DFT results

According to detailed balance with unit sticking on RPBE//rev-vdW-DF2, RuO$_2$* on Ru(10$\bar{1}$5) (remark: the same calculation in rev-vdW-DF2 missed its lab check on binding energies) has a log10 of the thermal desorption rate constant k$_{des}$ in s⁻¹ at 200 °C of -36.5, a log10 of the thermal desorption rate constant k$_{des}$ in s⁻¹ at 300 °C of -27.1 and a log10 of the thermal desorption rate constant k$_{des}$ in s⁻¹ at 400 °C of -20.5.
At the detailed balance with unit sticking on optB88-vdW//rev-vdW-DF2 level, SiBr$_2$Cl$_2$ adsorbed on C54-TiSi$_2$(111) with Si termination (remark: the same calculation in rev-vdW-DF2 missed its lab check on binding energies) shows a log10 of the thermal desorption rate constant k$_{des}$ in s⁻¹ at 200 °C of 11.6, a log10 of the thermal desorption rate constant k$_{des}$ in s⁻¹ at 300 °C of 12.5 and a log10 of the thermal desorption rate constant k$_{des}$ in s⁻¹ at 400 °C of 13.0.